VGaO2 (R-3m) was studied in PBEsol+SOC, where its density of states within about 0.2 eV of the Fermi level equals 0.665 states/eV per atom.
TaTi3Si2Ge2 (Pm) was studied in PBEsol, where its density of states within about 0.2 eV of the Fermi level equals 0.543 states/eV per atom, its shear modulus (Hill average) equals 81.13 GPa, its Young's modulus (Hill average) equals 207.8 GPa, its Poisson's ratio (Hill average) equals 0.281, its longitudinal speed of sound in a polycrystal equals 6.084 km/s and its transverse speed of sound in a polycrystal equals 3.358 km/s.
Within r2SCAN, CuGaC4P2N2 (Cmm2) (remark: doubtful: the cell and its end members may not have kept one structure) is found to have an energy of mixing from CuGaC4N4 and CuGaC4P4 in the P-43m structure of -39.91 meV/atom.
Within LDA, Rb2PdSSe (Imm2) is found to have a formation energy of -1.0 eV per atom.